PBEsol predicts that Nb incorporated on the Te sublattice in a sheet of S₄TeZr (substituted fraction x = 1/6) has a work function of 5.2 eV. HSE06 gives the (100) tetragonal AlInSr₆ surface [I4/mmm] (14.3 Å thin film) a work function of 2.8 eV. N12 gives P substituting for S (site 3 of 5) in a sheet of Hf3Ti2S10 (1 in 20) (remark: doubtful) a work function of 6.1 eV. LDA predicts that a nanosheet of monoclinic S₄VW [Cm] (number of layers: 2) has a work function of 6.2 eV. r2SCAN+rVV10 gives the (100) monoclinic Fe₅Rh surface [C2/m] (4.3 Å thin film) a work function of 3.7 eV. PBEsol predicts that the (010) monoclinic CoFe₃Mn surface [Cm] (5.9 Å thin film) has a work function of 5.0 eV. HSE12s gives the (100) tetragonal CaIrRuSi₂ surface [I4̄m2] (6.2 Å thin film) a work function of 4.4 eV. WC gives the (110) tetragonal Mg₅NiZn₄ surface [P4/mmm] (6.7 Å thin film) (remark: doubtful: the cells may differ in a second way, such as a distortion that only some of them made, so their differences needn't come from the stated change) a work function of 3.6 eV. r2SCAN+SOC predicts that the (101) tetragonal Mo₄Si₃W surface [I4/mcm] (4.4 Å thin film) has a work function of 4.5 eV. r2SCAN+SOC predicts that the (110) cubic CuHfMgZn surface [F4̄3m] (9.0 Å thin film) has a work function of 4.2 eV. r2SCAN+SOC predicts that the (101) tetragonal PdTl₂ surface [I4/mcm] (6.5 Å thin film) has a work function of 4.0 eV. PBEsol predicts that the (110) cubic Ga₂PdRu surface [Fm3̄m] (6.4 Å thin film) has a work function of 4.9 eV.